Calculated properties

* Al$_2$CoPd$_6$ (#69), -1% biaxial strain in the (001) plane: DFT (PBEsol) maximum first-shell Al–neighbour separation r$_{max}$ 2.984 Å, out-of-plane strain ε$_⊥$ for the (001) orientation 1.282 %
* Al$_{10}$Co$_3$NiTi$_2$ (#38), +1.6% uniaxial strain along [010]: r2SCAN meta-GGA maximum first-shell Al–neighbour separation r$_{max}$ 2.972 Å, mean strain normal to the load axis -0.338 %
* AlO (Imm2), -1% biaxial strain in the (010) plane: HSE06 hybrid DFT maximum first-shell Al–neighbour separation r$_{max}$ 1.804 Å, out-of-plane strain ε$_⊥$ for the (010) orientation 0.788 %
* Al$_6$As$_5$BP$_2$ (#44), +0.5% biaxial strain in the (001) plane: r2SCAN meta-GGA maximum first-shell Al–neighbour separation r$_{max}$ 2.437 Å, out-of-plane strain ε$_⊥$ for the (001) orientation -0.424 %